DFT (PBEsol) run on HfMoCN (P3m1) finished: average volume per atom = 11.1 Å3/atom
DFT (r2SCAN) run on La2Ni4P3 (I-4m2) finished: incompressibility = 134 GPa